MgZnTe2 (space group P-4m2), -1.2% uniaxial strain along [001] | TM | calculated smallest direct gap 1.882 eV
Ra2LaBiO6 (space group C2/m) | HSE | calculated smallest direct gap 3.657 eV
LiZn$_2$GaS$_4$ (space group I$\bar{4}$2m) | r²SCAN | calculated smallest direct gap 3.103 eV
K$_2$TeBr$_6$ (space group I4/m) | r²SCAN | calculated smallest direct gap 2.601 eV
AuAsO$_2$ (space group P2$_1$/m), (001) plane strained biaxially by -1.6% | mTASK | calculated smallest direct gap 2.364 eV
Ba4MgS5 (space group R-3m) | r²SCAN | calculated smallest direct gap 2.726 eV
Fr2CdH4 (space group I4/mmm) | HSE | calculated smallest direct gap 2.595 eV
Ga3AlP2As2 (space group Pmm2), at 1 GPa | GGA-PBEsol | calculated smallest direct gap 1.266 eV
Cd5Be3Se4Te4 (space group R3m) | HSE | calculated smallest direct gap 1.056 eV
SiS (space group Cmc2$_1$) | HSE06+D3(BJ) | calculated smallest direct gap 0.806 eV
KHg$_2$InSe$_4$ (space group I222), +3% [100]/[010] shear strain | r²SCAN | calculated smallest direct gap 1.877 eV
In3Ga5Se5S3 (space group P3m1), +1.5% biaxial strain in the (0001) plane | B1WC | calculated smallest direct gap 1.264 eV
SnPbCd$_2$SeTe$_3$ (space group Pm) | HSE | calculated smallest direct gap 1.228 eV
ordered Rb$_{0.5}$Cs$_{0.25}$K$_{0.25}$AgSe (space group C2/m), at the lattice parameters of Rb$_2$CsKAg$_4$Te$_4$ | r2SCAN+SOC | calculated smallest direct gap 0.438 eV
1T-SnSe2 (space group P-3m1), +1.12% shear strain between [11-20] and [0001] | SCAN0 | calculated smallest direct gap 2.779 eV; vs observed: unstrained SnSe2 (CdI2 type, P-3m1): smallest direct gap 1.97 eV (single crystal, 77 K, allowed direct transitions, optical absorption edge)
Cs2KBr3 (space group P-3m1) | evGW@r2SCAN | calculated smallest direct gap 7.704 eV